Calculated properties

r2SCAN meta-GGA run on amorphous In-Ga-Zn-O (In:Ga:Zn = 3:1:1), O atom (bonded to 3 In and 1 Zn; 2.58 Å from the defect) at an O vacancy (charge +2; the missing O was bonded to 2 In, 1 Ga and 1 Zn; nearest metals Zn at 2.3 Å, In at 2.5 Å, In at 2.7 Å, Ga at 2.9 Å and In at 3.1 Å) (remark: not checked against measurements; a learned potential made the glass; without the cell's charged background, about 0.2 eV higher per unit of positive charge; with the core hole its sign may differ) finished: initial-state O 1s core-level binding energy shift relative to the O average in the defect-free film = 0.33 eV, initial-state contribution to the O 1s binding energy shift, referenced to the same atom with no defect present = 0.27 eV
PBEsol on rescaled r2SCAN geometries run on hafnium diboride in P6/mmm, point defect F(i), energetically preferred site, F with 3 Hf and 8 B neighbors, referenced to F2 gas (remark: not checked against measurements) finished: solution energy without ZPE correction = 3.30 eV, dissolution energy with r2SCAN zero-point correction = 3.36 eV
ωB97X-D3(BJ) run on gaseous W((CH3)3CN)2(N(CH3)2)Cl finished: total dipole moment = 3.60 D
r2SCAN+rVV10 run on clean (010) face of beta-Ga2O3, etch step PF3(g) → F (on 2 Ga) + PF2 (on 1 Ga and 1 O), with the surface's Ga-O parted (PF3 breaking its P-F bond), 1.37 nm² surface cell (remark: the adsorbed state is a chemically bound adduct; the path starts from an adduct; the surface is metastable, as it has a lower form) finished: zero-point energy term in the adsorption energy of the pre-reaction complex = 0.06 eV
r2SCAN meta-GGA run on cubic SrTiO3 in Pm-3m, interstitial Pt finished: Q_Bader(Pt), q = +4 = 1.08 e, Q_Bader(Pt), q = +3 = 0.96 e, Q_Bader(Pt), q = +2 = 0.74 e
harmonic transition-state theory on RPBE//rev-vdW-DF2 run on the reaction CH3* → CH2* + H* on Ni-terminated δ-Ni2Si(100) (axes b < a < c) precovered with 7.6 CH3 per nm², 1.05 nm² cell (remark: the layer rearranges into a higher form than its reference, and a lower one may exist; the search may have missed a lower arrangement of the layer) finished: lg(k_fwd/s⁻¹) at 200 °C = 7.4, lg(k_fwd/s⁻¹) at 300 °C = 8.4, lg(k_fwd/s⁻¹) at 400 °C = 9.1, log10 k_b (s⁻¹ per site, unit coverages) at 300 °C = 10.6
r2SCAN meta-GGA run on near-interface Ga vacancy, HfO2 on (0001) GaN, 0.9 Å into the GaN from interface 1 (Ga-face (0001) GaN against HfO2), site bonded to 3 N + 1 O (remark: one site in one model; includes a wider rearrangement of the stack; the same calculation in HSE06 missed its lab check) finished: spacing of the (q/q−1) and (q+1/q) charge transition levels, U_eff = ε(q/q−1) − ε(q+1/q), at q = -1 = 0.59 eV
r2SCAN on r2SCAN+rVV10 geometries run on Ge(100)-(2×1) with every dimer capped by one SH and one H, the SH groups aligned on one side of the row, surface S atom (bonded to Ge, and to Hf of the adsorbate; accepting an H bond from S; 0.1 Å below the adsorbate-free surface's top heavy atom) beside the adsorbed product of the step S-H* + HfCl4 → S-HfCl3* + HCl, coverage = 0.78/nm2 (remark: the product may have lower forms) finished: Bader effective charge of sulfur in the ground state = -0.89 e, Bader charge on core-ionised S, counting the hole's positive charge = -0.56 e
r2SCAN ΔSCF run on non-crystalline In-Zn oxide of metal composition In:Zn = 5:1, O atom (neighbours In at 2.07 Å (which has 5 O), In at 2.14 Å (5 O), In at 2.17 Å (6 O), In at 2.64 Å (6 O); 2.57 Å from the defect) at an O vacancy with one H 2.8 Å away (charge -1; as H on metal; the missing O was bonded to 3 In; the metals nearest to the vacant site are In at 1.5 Å, In at 1.9 Å, In at 2.3 Å, In at 2.8 Å and In at 3.4 Å) (remark: not checked against measurements; a learned potential made the glass; metals trap two of the electrons, and in HSE06 such forms are almost never as stable as charge +1; without the cell's charged background, about 0.2 eV higher per unit of positive charge) finished: O 1s core-level shift (CLS) from the mean O binding energy in the pristine film = -0.30 eV
rev-vdW-DF2 run on reaction (Cp)* → cyclo[CCHCHCHCH]* + H* on Al/Cu-terminated θ-CuAl2(101) (remark: this method missed its lab check) finished: activation energy (E_a) relative to the adsorbed reactant state = 1.46 eV
HISS run on C_i near the a-Al2O3/a-InGaZn4O7 interface, 2.0 Å deep in a-Al2O3 from interface 2, coordination 1 Al + 2 O (q = +2), 2 Al + 1 O (q = 0) (remark: one site in one model; a metastable level in HSE06; not converged with the cell's size; the same calculation in HSE06 missed its lab check) finished: (+1/0) charge transition level above the a-InGaZn4O7 VBM = 3.18 eV
r2SCAN on r2SCAN+rVV10 geometries run on OH-terminated α-cristobalite SiO2(101) bearing 4.9 single Si–OH groups per square nanometer, Ni atom (in H3N2Ni; bonded to 2 N, and to 2 O of the surface) of the adsorbed product of the step O-Ni(acac)* + N2H4 → O-Ni(NHNH2)* + Hacac (earlier: Ni(acac)2 binds at O-H and loses acac as Hacac), coverage = 0.61/nm2 (remark: the product may have lower forms; less sure, as electrons probably drifted into a level that the hole pulls down) finished: Bader charge on core-ionised Ni, counting the hole's positive charge = 1.03 e, extra electrons in the adsorbate's Bader volumes with the core hole relative to the ground state (overestimate of charge transfer) = 0.37
r2SCAN+rVV10 run on NF3 on aminated monoclinic-phase HfO2(001), 3.8 μ₂-NH2 and 3.8 μ₂-OH per nm², coverage 0.95 × 10¹⁴ cm⁻², molecular state (remark: the surface is metastable, as it has a lower form; at best metastable, as a reacted form is lower in r2SCAN+rVV10) finished: E_def(surface) = 0.01 eV, E(adsorbate in adsorbed geometry) − E(relaxed free adsorbate) = 0.00 eV, interaction energy between the deformed adsorbate and the deformed surface = -0.40 eV, E_ads,nl (nonlocal dispersion part of the adsorption energy) = -0.23 eV, change in zero-point energy upon adsorption = 0.03 eV, highest harmonic wavenumber of the adsorbate = 1043 cm⁻¹
CCSD(T)//ωB97X-D3(BJ) run on the gas-phase protolysis SiHI(CH3)2 + HI → SiHI2CH3 + CH4 finished: 298 K reaction enthalpy = -77.0 kJ/mol
r2SCAN ΔSCF on r2SCAN+rVV10 geometries run on bare (10-10) face of beta-Si3N4, surface N atom (bonded to H and 2 Si; level with the adsorbate-free surface's top heavy atom) beside reacted HCl (split into Cl (on Si) and H (on N)), coverage = 0.76/nm2 (remark: its lab check passed, but had no case like this; other products may be lower) finished: N 1s binding energy (referenced to the vacuum level of the adsorbate-free surface, calibrated to one measured line) = 403.38 eV, XPS chemical shift of N 1s from the substrate component = -0.13 eV, N 1s initial-state shift vs. the substrate line = -0.60 eV, final-state contribution to the N 1s core-level shift relative to the substrate peak = 0.47 eV
HSE06 hybrid DFT run on hydrogen interstitial (H_i) in a-In-Sn-Zn-O with In:Sn:Zn = 3:1:2, averaged over samples (remark: a learned potential made the glass; not checked against measurements; the RPA puts such levels lower in energy; some of its traps are shallow in r2SCAN, and may ionise in a larger cell) finished: E_c − E(+1/-1), lowest-energy site for each charge state = -0.76 eV